Simulation summary

cyclo[CH₂CH₂CH₂CH₂CH₂CH₂]* → cyclo[CH₂CH₂CH₂CH₂CH₂CH]* + H* on Si/Ti-terminated Ti₅Si₃(0001) by optB88-vdW//rev-vdW-DF2 (remark: not checked against measurements; the program warned about an electronic state) => reaction energy (each species adsorbed separately) -1.58 eV
GaN(000-1)-(2×2)-Ga_ad, clean surface, reaction B(C2H5)3(g) → B(C2H5)2* + C2H5* (dissociative adsorption; B(C2H5)2 goes to the N rest atom and C2H5 to the Ga adatom) at an adatom and the nearest rest atom (bare Ga and bare N), 1.05 nm² surface cell by HSE06-D3(BJ)//r2SCAN+rVV10 (remark: r2SCAN+rVV10 missed its lab check on barriers) => activation barrier (from the adsorbed state) 0.29 eV, transition-state energy (relative to the separated reactants) -0.99 eV, reverse barrier 2.49 eV, overall barrier (largest rise from any state to a later one) 0.29 eV
H_i defect in amorphous In-Al oxide, cation ratio In:Al = 2:1 by HSE06 hybrid DFT (remark: a learned potential made the glass; not checked against measurements; leaves out levels buried in the valence band; some of its traps are shallow in r2SCAN, and may ionise in a larger cell) => standard deviation over sites of the filled Kohn-Sham defect level (charge -1, as a hydroxyl beside two trapped electrons) 0.43 eV
a bilayer of GaSe-type Ga2SSe (Se-Ga-Ga-S from the bottom) on ZrS2 midway between AbC AbbA and AbC BccB stacking, sites lettered from the bottom, anions in capitals, strained to a common lattice by optB86b-vdW (remark: not checked against measurements) => electrostatic potential step (vacuum above minus below) -146.1 mV
(0001)-oriented α-Al₂O₃ with a hydroxylated surface (15.3 bridging OH sites/nm²), band of the Hf-O stretch of O bonded to two Al and Hf (mixed with the Al-O stretch of O bonded to two Al and Hf; one mode per cell) at the reacting site after the step O-HfCl3* + H2O → O-HfCl2(OH)* + HCl (earlier: HfCl4 binds at O-H and loses Cl as HCl), cell area 1.4 nm² by rev-vdW-DF2 (remark: not checked against measurements; the product may have lower forms) => infrared intensity (per cell, field normal to the surface) 100 km/mol
clean RuAl(110), ordered monolayer of the amine C18H39N (R-NH2 → RNH2*, R = octadecyl) by r2SCAN+rVV10 on rev-vdW-DF2 geometries (remark: this kind of calculation missed its lab check; r2SCAN+rVV10's magnetism here may be an artefact) => packing density with the lowest energy per molecule (out of 3.19, 3.99 and 5.32) 3.19 molecules/nm²
Zn on Ga's site with added H near the interface of Al2O3 on cation-terminated In0.5Ga0.5As(001), 3.4 Å from interface 1 into the In₀.₅Ga₀.₅As, whose upper (001) face is cation-terminated and abuts Al₂O₃ by HISS (remark: one site in one model; not checked against measurements) => binding energy (positive if bound) relative to a free H atom (Fermi level at the VBM of In0.5Ga0.5As) 2.56 eV, binding energy (positive if bound) relative to a free H atom (Fermi level at mid-gap of In0.5Ga0.5As) 2.14 eV, binding energy (positive if bound) relative to a free H atom (Fermi level at the CBM of In0.5Ga0.5As) 1.72 eV
clean Cu(111), surface Cu atom (bonded to 9 Cu, and to O of the adsorbate; 0.1 Å above the adsorbate-free surface's top heavy atom; one of 2 alike) beside intact adsorbed Al(OMe)3, coverage 1.14 × 10¹⁴ cm⁻² by r2SCAN+rVV10 => shortest bond length Cu-Cu 2.51 Å, longest bond length Cu-Cu 2.59 Å, bond length Cu-O (to the adsorbate) 2.10 Å
hydroxylated monoclinic ZrO2(-111), with 4.5 bridging OH per nm², F atom (bonded to Xe) of intact adsorbed XeF2, coverage 0.75 per nm² by PBEsol ΔSCF on r2SCAN+rVV10 geometries (remark: its lab check passed, but had no case like this; at best metastable, as a reacted form is lower; less sure, as electrons probably drifted into a level that the hole pulls down) => core-level F 1s binding energy (from the vacuum level of the adsorbate-free surface, calibrated to one measured line) 689.83 eV
diffusion of the N vacancy along the Σ5 (310)[001] symmetric tilt grain boundary in rock-salt ZrN by GGA-PBEsol (remark: not checked against measurements) => migration barrier (along [001]) 2.32 eV, migration barrier (along [1-30]) 2.61 eV, migration barrier in the easiest direction minus the bulk's -1.30 eV, migration barrier in the easiest direction minus the bulk's, plus the segregation energy -1.75 eV
an extra Ni atom in amorphous SnO2, Fermi level at mid-gap by DD-PBE0 on r2SCAN geometries (remark: not checked against measurements; a learned potential made the glass) => most stable charge state 3 e
a Ge dangling bond (backed by three Ge) near the interface of Al2O3 on Ge(001), 0.6 Å into the Ge from interface 2, the lower (001) face of Ge against Al2O3, total charge 0, reaction: Ge-H → bare Ge + H in a nearby bond by RPBE + transition-state theory with a kT/h prefactor (remark: one path at one site in one model; not checked against measurements) => log10 of the zero-point-corrected forward rate per second (at 125 °C) -6.1, log10 of the zero-point-corrected forward rate per second (at 400 °C) 1.9, log10 of the zero-point-corrected reverse rate per second (at 125 °C) 6.2, log10 of the zero-point-corrected reverse rate per second (at 400 °C) 9.1
a regular Si-O bond near the interface of SiO2 on the polar faces of 4H-SiC, 1.7 Å into the amorphous SiO2 from interface 1, the Si face, (0001), of 4H-SiC against SiO2, total charge 0, reaction: among the atoms of Si-O + HF, a step that breaks F-H and forms Si-F and O-H by r2SCAN + transition-state theory with a kT/h prefactor (remark: one path at one site in one model; a more direct path may be much lower; not checked against measurements) => log10 of the zero-point-corrected forward rate per second (at 125 °C) 0.0, log10 of the zero-point-corrected forward rate per second (at 400 °C) 5.5
a bilayer of α-In2Se3-type In2S3 (fourfold side down) on α-In2Se3-type In2S3 (fourfold side up) sliding from AcBbA BcCaB to AcBbA CaAbC stacking, under a vertical pressure of 4 GPa, sites lettered from the bottom, anions in capitals by rev-vdW-DF2 (remark: not checked against measurements; a layer's own planes slip at some shifts, so it may keep its form only by symmetry) => lattice constant (fixed at the lone layer's) 3.891 Å, change in the electrostatic potential step (vacuum above minus below) -46.6 mV, switchable 2D polarization (half the magnitude of the change in the vertical dipole per area) 0.206 pC/m
β-Si₃N₄(0001) with surface densities of 6.0 nm⁻² for NH₂ and 6.0 nm⁻² for NH, band of the N-H stretch of hydrogen-bonded NH bonded to Mo and Si (one mode per cell) at the reacting site after the step N-H* + Mo(NtBu)2(NMe2)2 → N-Mo(NtBu)2(NMe2)* + HNMe2, cell area 1.5 nm² by rev-vdW-DF2 (remark: not checked against measurements; the product may have lower forms) => infrared intensity (per cell, field normal to the surface) 74 km/mol
non-crystalline HfO₂ with 6.7 F atoms per square nanometre, ligand transfer F* + GaCl3 → Cl* + GaFCl2, which hands Cl to a top Hf atom (originally bonded to 5 F and 1 O), 1.19 nm² surface cell by r2SCAN+rVV10 (remark: one patch of a glass that a learned potential made; the surface is metastable, as it has a lower form) => length of the new Cl-Hf bond in the product 2.35 Å
tetragonal strontium titanate, Re_Ti, charge 0, spin 3/2, about C4h symmetry, nucleus: Re with 6 O at 1.99 Å, part of the defect and with the most spin by r2SCAN on HSE06 geometries (remark: transition-metal guests' couplings missed their lab check; some of the distortion may be the host's own; the orbital term is left out, and may be large) => axial ¹⁸⁷Re hyperfine coupling b (A∥ = a + 2b) -0.15 MHz
elementary step Si₂H₆* → SiH₃SiH₂* + H* on Mo₃Si(110) (Si termination) with PF₃ pre-adsorbed at 3.7 per nm², surface cell area 1.35 nm² by r2SCAN+rVV10//rev-vdW-DF2 (remark: the same calculation in rev-vdW-DF2 missed its lab check on clean surfaces' barriers; the layer rearranges into a higher form than its reference, and a lower one may exist) => activation barrier from the adsorbed reactant 0.14 eV, reverse activation barrier from the separately adsorbed products 0.77 eV, energy of the transition state relative to the gas-phase reactant -0.90 eV, energy of the transition state less that on the clean surface, both relative to the gas 0.56 eV
Si₀.₅Ge₀.₅(100)-(2×1):H (one H per dimer atom), etch step (*Ge)(*GeH)(*Si)SiH → the surface without it + SiH2(g) (SiH2 leaving, with its neighbour's H), at the Si that starts bonded to H at 1.49, Si at 2.36, Ge at 2.40 and Ge at 2.45 Å, whose 2.40 Å bond breaks, whose 2.36 Å bond breaks, whose 2.45 Å bond breaks, 1.22 nm² cell by RPBE//r2SCAN+rVV10 (remark: r2SCAN+rVV10 missed its lab check on barriers; for the first to leave a perfect terrace; one random arrangement of the alloy; other bonds change too; the products lie above the transition state; the saddle covers only part of the step) => overall barrier (largest rise from any state to a later one, desorption included) 4.43 eV
dissociation of adsorbed SiH₂Cl₂ into adsorbed SiH₂Cl and Cl on PF₃-precovered Co/Si-terminated CoSi(100) (4.3 PF₃/nm²), surface cell area 1.17 nm² by RPBE//rev-vdW-DF2 (remark: not checked against measurements) => reaction energy (each species adsorbed separately) -0.26 eV
the reaction cyclo[CCCHCHCHCH]* → cyclo[CCCCHCHCH]* + H* on Rh(100) by RPBE//rev-vdW-DF2 (remark: not checked against measurements) => reaction energy (each species adsorbed separately) 1.23 eV
the reaction Mo(CH3)Cl3* + H* → MoCl3* + CH4* on Mo(111) by r2SCAN+rVV10//rev-vdW-DF2 (remark: this method puts whole depositions too far uphill) => reaction energy (each species adsorbed separately) -0.07 eV
clean RuO₂(110), ordered monolayer of the amine C8H19N (R-NH2 → RNH2*, R = octyl), molecules packed at 2.55 per nm², 1 to a cell by r2SCAN+rVV10 on rev-vdW-DF2 geometries (remark: not checked against measurements; r2SCAN+rVV10's magnetism here may be an artefact) => work function of the uncoated surface 5.60 eV
3C-SiC (F-43m), Cu on Si's site, 3C polytype, charge +1, spin 1, about C3v symmetry, nucleus: Cu with 4 C at 2.00 to 2.03 Å, part of the defect and with the most spin by DD-PBE0 on HSE06 geometries => net spin on the atom (in its Voronoi cell) 0.407 electrons
Si₃₆O₇₅H₆ model of amorphous SiO₂ with a 1:6 OH-to-Si ratio, reaction Si-OH + H2S → Si-SH + H2O of one molecule with one Si-OH bond, single typical site, bond length 1.62 Å, target Si coordination: 4 O, leaving O coordination: 1 H and 1 Si, angle to the bond at O: 114° by r2SCAN+rVV10 (remark: the glass is a bond-switching model) => zero-point correction to the energy of the molecule beside the bond before it reacts (relative to the free gas and the empty glass) 0.08 eV, zero-point correction to the reaction energy (from the free gas and the empty glass, with the by-product removed to the gas) 0.03 eV
O-doped SiGe (F-43m, 3.7×10²⁰ cm⁻³, 1.56% of Ge sites substituted), ordered alloy, periodic array of neutral dopants, at the undoped r2SCAN lattice, site symmetry mm2, no spin-orbit coupling by TASK on r2SCAN geometries (remark: not checked against measurements) => dopant scattering potential for electrons (rms matrix element times cell volume, between states 0.57 Å⁻¹ apart and 0.04 eV from the band edge) 15 eV Å³
S/Ag(111) (single adatom) by transition-state theory on RPBE with r2SCAN+rVV10's prefactor (remark: the same calculation in r2SCAN+rVV10 missed its lab check on barriers) => rate per path of hopping in the easiest direction (25 °C) 2.8e+09 s⁻¹, rate per path of hopping in the easiest direction (100 °C) 1.2e+10 s⁻¹, rate per path of hopping in the easiest direction (250 °C) 6.4e+10 s⁻¹, rate per path of hopping in the easiest direction (400 °C) 1.6e+11 s⁻¹
α-cristobalite SiO2(101) with 4.9 single silanols per nm², reaction O-AlMeCl* + H → O-AlCl* + CH4 (ligand's removal by a hydrogen atom; following O-H* + AlMe2Cl → O-AlMeCl* + CH4; the grafted Al is bonded to one O and one OH of the surface), 1.63 nm² cell by r2SCAN+rVV10 => zero-point correction to the activation barrier (from the adsorbed state) 0.07 eV, zero-point correction to the transition-state energy (relative to the separated reactants) 0.09 eV, zero-point correction to the adsorption energy before reaction 0.02 eV, zero-point correction to the reaction energy (from the separated reactants to the separated products) 0.24 eV
gaseous BH, name: boron monohydride by binary-encounter-Bethe (BEB) theory on G0W0 levels//ωB97X-D3(BJ) (remark: this method missed its lab check) => peak total electron-impact ionization cross section 2.89 Å²
amorphous Ga-Zn oxide (Ga:Zn = 1:2), Zn atom (bonded to 4 O; 3.96 Å from the defect) at an O vacancy holding one H (charge -1; as H on metal; the missing O was bonded to 1 Ga and 3 Zn; nearest metals Ga at 1.7 Å, Zn at 1.9 Å, Zn at 2.1 Å, Zn at 2.3 Å and Ga at 3.5 Å) by r2SCAN meta-GGA (remark: not checked against measurements; a learned potential made the glass; metals trap two of the electrons, and in HSE06 such forms are almost never as stable as charge +1; without the cell's charged background, about 0.2 eV higher per unit of positive charge; with the core hole its sign may differ) => initial-state Zn 1s binding-energy shift (relative to its element's mean in the defect-free film) -0.22 eV, initial-state Zn 1s binding-energy shift (relative to the same atom without the defect) -0.07 eV
inward diffusion of F at the N-terminated ε-TaN(10-11) surface, 1.2 F atoms/nm², from its most stable site on the surface to that up to 2.15 Å deep by rev-vdW-DF2 (remark: not checked against measurements; rough, as the saddle is mainly a motion of other atoms; the saddle leads to a state with a displaced host atom) => zero-point correction to the barrier 0.01 eV, rate prefactor (300 °C) 1.3e+12 s⁻¹
InGaZnO₄ (IGZO) (P2/m), (Vac_In–Ga_Zn) defect complex, ordered-cation cell, In site, coordination number 6 (O), d_avg = 2.19 Å, M = 1 μB (q = -1), M = 0 μB (q = -2) by r2SCAN meta-GGA (remark: such values missed their lab check) => effective phonon energy (charge -1, along the -1/-2 configuration coordinate) 23 meV, relaxation energy (charge -2, from the geometry of charge -1) 0.56 eV, Huang Rhys factor (charge -2, from the geometry of charge -1) 13, effective phonon energy (charge -2, along the -1/-2 configuration coordinate) 33 meV, emission width at 0 K (electron capture at charge -1) 0.42 eV